Calculated properties

At the r²SCAN level, Rh_Cu^0 in Cu1 Rh2 Si1 in P4/mmm (calculated in a cell of 32 atoms) shows a DOS near E_F (about ±0.4 eV) of 0.572 states/eV per atom.
At the HSE level, Au_Cu (site 1 of 3) in Cu9 Mg2 Y1 in R-3m (3.7% Au substitution) shows a DOS near E_F (about ±0.4 eV) of 0.342 states/eV per atom.